Simulation summary

## Ag3BrI2 (space group Imm2)
r2SCAN results
hole mass (harmonic mean over directions): 0.548 m_e
shear modulus (Hill average): 4.16 GPa
Young's modulus (Hill average): 11.93 GPa
Poisson's ratio (Hill average): 0.434
longitudinal speed of sound in a polycrystal: 2.566 km/s

## MgZn₃SeTe₃ (space group P3m1), using the MgCd₃SeTe₃ cell parameters
PBEsol+D3(BJ) results
hole mass (harmonic mean over directions): 0.171 m_e